{"formula": "CdIn4P4S", "sg": "R3m", "xc": "DD-r²SCANH with spin-orbit coupling", "calculated energy gap [eV]": 1.38}
{"formula": "manganese titanium oxide (MnTi2O5)", "sg": "C2/c", "xc": "r2SCAN", "calculated energy gap [eV]": 0.87}
{"formula": "Tl2SiTe3", "sg": "P2_1/c", "xc": "HSE06", "calculated energy gap [eV]": 1.02}
{"formula": "Ag2ScInTe4", "sg": "I-42m", "xc": "r²SCAN+rVV10", "calculated energy gap [eV]": 0.92}
{"formula": "KCaSiH3Br2", "sg": "Pna2_1", "xc": "HSE06", "calculated energy gap [eV]": 4.23}
{"formula": "magnesium indium chloride (MgIn2Cl6)", "sg": "R3", "xc": "HSE06", "calculated energy gap [eV]": 2.22}
{"formula": "LaZnSbO", "sg": "P4/nmm", "xc": "HSE06", "calculated energy gap [eV]": 0.61}
{"formula": "titanium tin chloride (TiSnCl6)", "sg": "R3", "xc": "HSE06", "calculated energy gap [eV]": 1.94}